Calculated properties

When the reaction Hf(NEtMe)4 → HfC12H32N4(H)* (in which the surface's O-H bond parts, with what it took from the surface in brackets; Hf(NEtMe)4 = tetrakis(ethylmethylamido)hafnium) at a full inhibitor layer of bis(dimethylamino)dimethylsilane (bound by SiMe2(NMe2)2 + H* → SiC4H12N* + C2H7N; 1.7 per nm²) on OH-terminated amorphous HfO2 (6.7 OH nm⁻²) (A = 1.19 nm² per cell) is calculated with HSE06-D3(BJ)//r2SCAN+rVV10 (remark: not checked against measurements; one patch of a glass that a learned potential made), the ETS relative to the separated reactants is -0.55 eV and the shift of the transition-state energy by the inhibitor, inhibited less uninhibited surface, each at its best site is 1.21 eV.